First-principles data

| Crystal | Symmetry | Case | Theory | Remark | Resistivity–mean free path product for transport along a, constant-λ approximation [×10⁻¹⁶ Ω m²] | Product of bulk resistivity and electron mean free path for current along b, with constant mean free path [×10⁻¹⁶ Ω m²] | c-axis ρ₀λ figure of merit in the constant-mean-free-path approximation [×10⁻¹⁶ Ω m²] | Constant-mean-free-path ρλ (harmonic mean over the three principal axes) [×10⁻¹⁶ Ω m²] |
|---|---|---|---|---|---|---|---|---|
| InSr | Fdd2, orthorhombic | r2SCAN structure, axes c < a < b | LAK | its Fermi surface is small, so slight doping could change this greatly | 108 | 173 | 240 | 156 |